Calculated properties

Crystal, Space group, System, Method, Remark, Substitution energy [eV]
black ZnP2, -, "substitutional Al on the Zn site (site 1 of 2), 1 in 8", r2SCAN meta-GGA, -, 0.44
Zr2Ni2Ag, P4/mbm, "Cu substituting for Ni, 1 in 12", SevenNet-l3i5 (machine-learned potential), -, 0.76
rhombohedral SrB2MnO6, #148, "substitutional S on the O site, 1 in 24", DFT (PBEsol), -, 3.71
rhombohedral Ca4Ag2ZnGa, #166, "substitutional Cd on the Ag site, 1 in 8", HSE06 hybrid DFT, -, -0.22
trigonal Hg2ZnTe3, #156, "substitutional Sb on the Hg site (site 1 of 2), 1 in 8", WC, doubtful: it includes the strain energy of another functional's geometry, 1.51
monoclinic Hf3NiSi3, #12, "substitutional Co on the Ni site, 1 in 6", SevenNet-l3i5 (machine-learned potential), -, 0.02
trigonal Ag3In4Sn, #156, "substitutional Ga on the In site (next to 3 Ag and 9 In), 1 in 16", r2SCAN meta-GGA, "doubtful: the cells may differ in a second way, such as a distortion that only some of them made, so their differences needn't come from the stated change", 0.12
Mo3B2, P4/mbm, "La substituting for Mo (12-fold site), 1 in 18", r2SCAN meta-GGA, -, 5.42
trigonal CaPtGe, #157, "substitutional Si on the Ge site, 1 in 9", DFT (PBEsol), -, -0.05
Zr6FeAs2, P31m, "Ga substituting for As, 1 in 6", PET-OMAD-S (machine-learned potential), -, 1.61
half-Heusler TiNiSb, -, "substitutional Co on the Ni site, 1 in 8", PET-OMat-S (machine-learned potential), -, -0.53
CuBSe2, C2/m, "Bi substituting for Se (4-fold site), 1 in 16", OFR2, doubtful: it includes the strain energy of another functional's geometry, 1.87
rhombohedral Sc4PtAu2Zn, #166, "substitutional Ga on the Pt site, 1 in 4", DFT-LDA, doubtful: it includes the strain energy of another functional's geometry, 1.31
monoclinic ordered Sn0.125Ge0.5625Si0.3125, #8, "substitutional Bi on the Ge site (site 2 of 9), 1 in 27", HSE06 hybrid DFT, -, 1.70
monoclinic Al6AsSb5, #5, "substitutional P on the Sb site (site 2 of 3), 1 in 20", DFT (PBEsol), -, -0.60
orthorhombic SnSi5C6, #25, "substitutional Ga on the Sn site, 1 in 6", r2SCAN meta-GGA, doubtful, -0.66